First-principles data

When PbZrO3 in Amm2 (+0.75% uniaxial strain along [001]) is calculated with DD-r²SCANH, the theoretical lowest direct bandgap is 4.595 eV.
We ran HSE06+D3 on Zr2TiSn2Se10 in P3m1 (-2.4% uniaxial strain along [1-100], other dimensions held) and found that its theoretical lowest direct bandgap is 0.845 eV, its E(ε) − E(0) is 5.293 meV atom⁻¹ and its axial stress under uniaxial loading (tensile positive) is -2.995 GPa.
We ran RS-DDH on C₁₀H₁₅N₃O₈ in P1 and found that its theoretical lowest direct bandgap is 7.820 eV.
We ran GW (G0W0 from r²SCAN) on Zn₃S₂Se in P6₃mc (4 GPa) and found that its theoretical lowest direct bandgap is 3.261 eV.